Calculated properties

monoclinic RbTlSn₂Br₆ (No. 15) | r²SCAN+rVV10 | formation energy: -1.07 eV/atom
monoclinic C₁₇H₁₄O₂ (No. 9) | r²SCAN+rVV10 shifted to the HSE06 gap | refractive index (589 nm, 7° from c): 1.63 | refractive index n_b at 589 nm: 2.04 | n (λ = 589 nm, E nearly ⊥ bc): 2.79
cubic Cr₂Al₃ (No. 213) | r2SCAN | density of electronic states at ε_F: 0.33 per eV per atom
trigonal AgZnIn (No. 156) | r2SCAN | electron occupation of the 5p subshell per indium atom: 2.4 | occupied In 5p band centre relative to E_F: -3.83 eV
orthorhombic Ca₂PdCu₂ (No. 71) | r2SCAN | imaginary dielectric function ε_2 (interband only) at 3 eV: 9.0 | imaginary dielectric function ε_2 (interband only) at 5 eV: 4.3
monoclinic Ni₄ZnIn (No. 12) | r2SCAN | calculated band gap E_g: 0.00 eV
monoclinic Cu₂NpCl₆ (No. 14) | r²SCAN+U+rVV10 | formation energy: -1.50 eV/atom
monoclinic AgCu₂F₆ (No. 14) | r2SCAN | formation energy: -1.66 eV/atom